Crystal & Symmetry & Method & Result \\
\hline
C13H13NO3 & P-1 & r2SCAN+rVV10 & Bader partial charge averaged over C sites 0.31 e; Bader partial charge averaged over H sites 0.06 e; Bader partial charge averaged over O sites -1.19 e; Bader partial charge averaged over N sites -1.34 e \\
UFeBa$_{3}$Se$_{6}$ & R-3c & r2SCAN+rVV10 & in-plane (ab) electron effective mass 5.4 mₑ; electron effective mass along c 1.4 mₑ \\